{"formula": "strontium-doped HfO2, monoclinic P21/c polymorph, 6.25% cation-site substitution, 3.12% of O sites vacant as compensation", "case": "0% biaxial strain relative to the polar phase's (001) plane, lowest-energy orientation for this phase, one Hf30Sr2O62 SQS cell", "xc": "GGA-PBEsol", "remark": "not checked against measurements", "shortest edge of the pseudocubic cell [Å]": 5.023, "middle edge of the pseudocubic cell [Å]": 5.254, "longest edge of the pseudocubic cell [Å]": 5.301}
{"formula": "cation-anion co-doped HfO2 (La on 12.5% of metal sites, F on 6.25% of anion sites) in the antipolar orthorhombic Pbca phase", "case": "zero stress, one Hf28La4O60F4 special quasirandom structure (SQS)", "xc": "DFT-LDA", "remark": "not checked against measurements", "shortest edge of the pseudocubic cell [Å]": 5.047, "middle edge of the pseudocubic cell [Å]": 5.104, "longest edge of the pseudocubic cell [Å]": 5.235}
{"formula": "Hf0.5Zr0.5O2 in the tetragonal P42/nmc phase with 6.25% silicon substitution on the cation sublattice", "case": "zero stress, one Hf15Zr15Si2O64 special quasirandom structure (SQS)", "xc": "DFT-LDA", "remark": "not checked against measurements; the tetragonal cell is distorted, and is tetragonal only on average", "shortest edge of the pseudocubic cell [Å]": 4.998, "middle edge of the pseudocubic cell [Å]": 5.012, "longest edge of the pseudocubic cell [Å]": 5.123}
{"formula": "Y-doped antipolar orthorhombic Pbca ZrO2 with 6.25% Y on the cation sites and 1.56% charge-compensating O vacancies on the O sites", "case": "-2% biaxial strain relative to the polar phase's (111) plane, lowest-energy orientation for this phase, one Zr30Y2O63 SQS cell", "xc": "r²SCAN", "remark": "not checked against measurements", "shortest edge of the pseudocubic cell [Å]": 5.028, "middle edge of the pseudocubic cell [Å]": 5.093, "longest edge of the pseudocubic cell [Å]": 5.244}
{"formula": "m-phase ZrO2 (P21/c) containing calcium at 3.12% and tantalum at 6.25% of all cations", "case": "zero stress, one Zr29Ta2CaO64 special quasirandom structure (SQS)", "xc": "DFT-LDA", "remark": "not checked against measurements", "shortest edge of the pseudocubic cell [Å]": 5.081, "middle edge of the pseudocubic cell [Å]": 5.179, "longest edge of the pseudocubic cell [Å]": 5.234}
{"formula": "lutetium and tantalum co-doped o-HfO2 (Pbcn), dopant contents 3.12% Lu and 3.12% Ta of cation sites", "case": "zero stress, one Hf30LuTaO64 special quasirandom structure (SQS)", "xc": "GGA-PBEsol", "remark": "not checked against measurements", "shortest edge of the pseudocubic cell [Å]": 4.906, "middle edge of the pseudocubic cell [Å]": 5.203, "longest edge of the pseudocubic cell [Å]": 5.719}
{"formula": "aluminum-doped Hf0.5Zr0.5O2, monoclinic P21/c polymorph, 6.25% cation-site substitution, 1.56% of O sites vacant as compensation", "case": "+3% biaxial strain relative to the polar phase's (111) plane, lowest-energy orientation for this phase, one Hf15Zr15Al2O63 SQS cell", "xc": "GGA-PBEsol", "remark": "not checked against measurements", "shortest edge of the pseudocubic cell [Å]": 4.966, "middle edge of the pseudocubic cell [Å]": 5.129, "longest edge of the pseudocubic cell [Å]": 5.297}
{"formula": "ZrO2 + 3.12 at.% C (cation basis), orthorhombic Pbca, antipolar", "case": "zero stress, one Zr31CO64 special quasirandom structure (SQS)", "xc": "r²SCAN", "remark": "not checked against measurements", "shortest edge of the pseudocubic cell [Å]": 5.055, "middle edge of the pseudocubic cell [Å]": 5.103, "longest edge of the pseudocubic cell [Å]": 5.267}
{"formula": "P21/c monoclinic phase of Hf0.5Zr0.5O2 with Si dopants occupying 3.12% of cation sites", "case": "zero stress, one Zr16Hf15SiO64 special quasirandom structure (SQS)", "xc": "GGA-PBEsol", "remark": "not checked against measurements", "shortest edge of the pseudocubic cell [Å]": 5.101, "middle edge of the pseudocubic cell [Å]": 5.165, "longest edge of the pseudocubic cell [Å]": 5.303}
{"formula": "barium-doped ZrO2, monoclinic P21/c polymorph, 6.25% cation-site substitution, 3.12% of O sites vacant as compensation", "case": "+2% biaxial strain relative to the polar phase's (111) plane, lowest-energy orientation for this phase, one Zr30Ba2O62 SQS cell", "xc": "r²SCAN", "remark": "not checked against measurements", "shortest edge of the pseudocubic cell [Å]": 5.013, "middle edge of the pseudocubic cell [Å]": 5.209, "longest edge of the pseudocubic cell [Å]": 5.377}
{"formula": "monoclinic P21/c phase of HfO2 with 6.25 cat.% Sn and an uncompensated O-vacancy site fraction of 1.56%", "case": "zero stress, one Hf30Sn2O63 special quasirandom structure (SQS)", "xc": "DFT-LDA", "remark": "not checked against measurements", "shortest edge of the pseudocubic cell [Å]": 5.038, "middle edge of the pseudocubic cell [Å]": 5.145, "longest edge of the pseudocubic cell [Å]": 5.218}
{"formula": "polar orthorhombic (Pca21) HfO2 with Al on 6.25% of the cation sites and compensating vacancies on 1.56% of the O sites", "case": "+2% biaxial strain relative to the polar phase's (001) plane, lowest-energy orientation for this phase, one Hf30Al2O63 SQS cell", "xc": "GGA-PBEsol", "remark": "not checked against measurements", "shortest edge of the pseudocubic cell [Å]": 4.943, "middle edge of the pseudocubic cell [Å]": 5.098, "longest edge of the pseudocubic cell [Å]": 5.323}
{"formula": "Hf0.5Zr0.5O2 + 6.25 at.% Si (cation basis), orthorhombic Pbca, antipolar", "case": "-1% biaxial strain relative to the polar phase's (001) plane, lowest-energy orientation for this phase, one Hf15Zr15Si2O64 SQS cell", "xc": "r2SCAN+rVV10", "remark": "not checked against measurements", "shortest edge of the pseudocubic cell [Å]": 4.973, "middle edge of the pseudocubic cell [Å]": 5.056, "longest edge of the pseudocubic cell [Å]": 5.241}
{"formula": "P42/nmc-phase HfO2 with 3.12% O-site vacancies left uncompensated", "case": "coherent with the polar phase's (111) plane at -2% biaxial strain, in its own energetically preferred orientation, Hf32O62 simulation cell", "xc": "DFT-LDA", "remark": "not checked against measurements; the tetragonal cell is distorted, and is tetragonal only on average", "shortest edge of the pseudocubic cell [Å]": 5.045, "middle edge of the pseudocubic cell [Å]": 5.046, "longest edge of the pseudocubic cell [Å]": 5.172}
{"formula": "t-phase Hf0.5Zr0.5O2 (space group P42/nmc) with 6.25 cation% La and 6.25 cation% Ta", "case": "0% biaxial strain relative to the polar phase's (001) plane, lowest-energy orientation for this phase, one Hf14Zr14La2Ta2O64 SQS cell", "xc": "DFT-LDA", "remark": "not checked against measurements", "shortest edge of the pseudocubic cell [Å]": 5.035, "middle edge of the pseudocubic cell [Å]": 5.052, "longest edge of the pseudocubic cell [Å]": 5.216}
{"formula": "tetragonal (P42/nmc) Hf0.5Zr0.5O2", "case": "clamped to the polar phase's (011) plane at -2% biaxial strain, in its own lowest orientation, one quasi-random Hf16Zr16O64 cell", "xc": "GGA-PBEsol", "remark": "not checked against measurements", "shortest edge of the pseudocubic cell [Å]": 5.040, "middle edge of the pseudocubic cell [Å]": 5.040, "longest edge of the pseudocubic cell [Å]": 5.137}
{"formula": "P42/nmc-phase Hf0.5Zr0.5O2 with 1.56% O-site vacancies left uncompensated", "case": "zero stress, one Hf16Zr16O63 special quasirandom structure (SQS)", "xc": "r²SCAN", "remark": "not checked against measurements", "shortest edge of the pseudocubic cell [Å]": 5.073, "middle edge of the pseudocubic cell [Å]": 5.073, "longest edge of the pseudocubic cell [Å]": 5.208}
{"formula": "polar orthorhombic (Pca21) HfO2", "case": "clamped to the polar phase's (111) plane at 0% biaxial strain, in its own lowest orientation", "xc": "GGA-PBEsol", "remark": "not checked against measurements", "shortest edge of the pseudocubic cell [Å]": 5.018, "middle edge of the pseudocubic cell [Å]": 5.041, "longest edge of the pseudocubic cell [Å]": 5.229}
{"formula": "Ba-doped antipolar orthorhombic Pbca ZrO2 with 3.12% Ba on the cation sites and 1.56% charge-compensating O vacancies on the O sites", "case": "-3% biaxial strain relative to the polar phase's (001) plane, lowest-energy orientation for this phase, one Zr31BaO63 SQS cell", "xc": "GGA-PBEsol", "remark": "not checked against measurements", "shortest edge of the pseudocubic cell [Å]": 4.901, "middle edge of the pseudocubic cell [Å]": 5.118, "longest edge of the pseudocubic cell [Å]": 5.316}
{"formula": "tetragonal Hf0.5Zr0.5O2 (P42/nmc) with cation sites 6.25% occupied by Al and O sites 1.56% vacant for compensation and 1.56% vacant uncompensated", "case": "zero stress, one Hf15Zr15Al2O62 special quasirandom structure (SQS)", "xc": "DFT-LDA", "remark": "not checked against measurements", "shortest edge of the pseudocubic cell [Å]": 4.997, "middle edge of the pseudocubic cell [Å]": 4.999, "longest edge of the pseudocubic cell [Å]": 5.084}
{"formula": "scandium-doped ZrO2, monoclinic P21/c polymorph, 12.5% cation-site substitution, 3.12% of O sites vacant as compensation", "case": "zero stress, one Zr28Sc4O62 special quasirandom structure (SQS)", "xc": "HSE", "remark": "not checked against measurements", "shortest edge of the pseudocubic cell [Å]": 5.163, "middle edge of the pseudocubic cell [Å]": 5.178, "longest edge of the pseudocubic cell [Å]": 5.313}
{"formula": "iron-doped ZrO2, monoclinic P21/c polymorph, 12.5% cation-site substitution, 3.12% of O sites vacant as compensation", "case": "zero stress, one Zr28Fe4O62 special quasirandom structure (SQS)", "xc": "DFT-LDA", "remark": "not checked against measurements", "shortest edge of the pseudocubic cell [Å]": 5.049, "middle edge of the pseudocubic cell [Å]": 5.159, "longest edge of the pseudocubic cell [Å]": 5.207}
{"formula": "tetragonal (P42/nmc) Hf0.5Zr0.5O2 with Sc on 12.5% of the cation sites and compensating vacancies on 3.12% of the O sites", "case": "clamped to the polar phase's (111) plane at +2% biaxial strain, in its own lowest orientation, one quasi-random Hf14Zr14Sc4O62 cell", "xc": "r²SCAN", "remark": "not checked against measurements; the tetragonal cell is distorted, and is tetragonal only on average", "shortest edge of the pseudocubic cell [Å]": 5.112, "middle edge of the pseudocubic cell [Å]": 5.122, "longest edge of the pseudocubic cell [Å]": 5.195}
{"formula": "tetragonal (P42/nmc) HfO2 with In on 6.25% of the cation sites and Ta on 6.25% of the cation sites", "case": "stress-free, one quasi-random Hf28In2Ta2O64 cell", "xc": "HSE", "remark": "not checked against measurements; the tetragonal cell is distorted, and is tetragonal only on average", "shortest edge of the pseudocubic cell [Å]": 5.069, "middle edge of the pseudocubic cell [Å]": 5.089, "longest edge of the pseudocubic cell [Å]": 5.247}
{"formula": "antipolar orthorhombic (Pbca) Hf0.5Zr0.5O2 with Sr on 3.12% of the cation sites and compensating vacancies on 1.56% of the O sites", "case": "stress-free, one quasi-random Zr16Hf15SrO63 cell", "xc": "GGA-PBEsol", "remark": "not checked against measurements", "shortest edge of the pseudocubic cell [Å]": 5.013, "middle edge of the pseudocubic cell [Å]": 5.087, "longest edge of the pseudocubic cell [Å]": 5.246}
{"formula": "m-phase HfO2 (P21/c) containing scandium at 12.5% and niobium at 12.5% of all cations", "case": "zero stress, one Hf24Sc4Nb4O64 special quasirandom structure (SQS)", "xc": "r²SCAN", "remark": "not checked against measurements", "shortest edge of the pseudocubic cell [Å]": 5.090, "middle edge of the pseudocubic cell [Å]": 5.161, "longest edge of the pseudocubic cell [Å]": 5.276}
{"formula": "Hf0.5Zr0.5O2 in the tetragonal P42/nmc structure with In replacing 18.8% of the cations, charge-balanced by vacancies on 4.69% of the O sites", "case": "zero stress, one Hf13Zr13In6O61 special quasirandom structure (SQS)", "xc": "DFT-LDA", "remark": "not checked against measurements; the tetragonal cell is distorted, and is tetragonal only on average; nearer to cubic than to tetragonal", "shortest edge of the pseudocubic cell [Å]": 5.057, "middle edge of the pseudocubic cell [Å]": 5.058, "longest edge of the pseudocubic cell [Å]": 5.073}
{"formula": "tetragonal ZrO2 in P42/nmc with Y at 3.12% and Sc at 3.12% of the cation sites and O vacancies at 1.56% of the O sites for charge neutrality", "case": "zero stress, one Zr30YScO63 special quasirandom structure (SQS)", "xc": "r2SCAN+rVV10", "remark": "not checked against measurements", "shortest edge of the pseudocubic cell [Å]": 5.088, "middle edge of the pseudocubic cell [Å]": 5.089, "longest edge of the pseudocubic cell [Å]": 5.184}
{"formula": "aluminum and niobium co-doped o-HfO2 (Pbcn), dopant contents 6.25% Al and 6.25% Nb of cation sites", "case": "zero stress, one Hf28Al2Nb2O64 special quasirandom structure (SQS)", "xc": "r²SCAN", "remark": "not checked against measurements", "shortest edge of the pseudocubic cell [Å]": 4.870, "middle edge of the pseudocubic cell [Å]": 5.178, "longest edge of the pseudocubic cell [Å]": 5.701}
{"formula": "m-phase ZrO2 (P21/c) containing indium at 6.25% and tantalum at 6.25% of all cations", "case": "zero stress, one Zr28In2Ta2O64 special quasirandom structure (SQS)", "xc": "r²SCAN", "remark": "not checked against measurements", "shortest edge of the pseudocubic cell [Å]": 5.146, "middle edge of the pseudocubic cell [Å]": 5.215, "longest edge of the pseudocubic cell [Å]": 5.327}
{"formula": "polar orthorhombic (Pca21) HfO2 with Ca on 3.12% of the cation sites and compensating vacancies on 1.56% of the O sites", "case": "-1% biaxial strain relative to the polar phase's (111) plane, lowest-energy orientation for this phase, one Hf31CaO63 SQS cell", "xc": "r²SCAN", "remark": "not checked against measurements", "shortest edge of the pseudocubic cell [Å]": 5.018, "middle edge of the pseudocubic cell [Å]": 5.063, "longest edge of the pseudocubic cell [Å]": 5.227}
{"formula": "antipolar orthorhombic (Pbca) HfO2 with Sn on 18.8% of the cation sites", "case": "stress-free, one quasi-random Hf26Sn6O64 cell", "xc": "r2SCAN+rVV10", "remark": "not checked against measurements", "shortest edge of the pseudocubic cell [Å]": 4.991, "middle edge of the pseudocubic cell [Å]": 5.048, "longest edge of the pseudocubic cell [Å]": 5.212}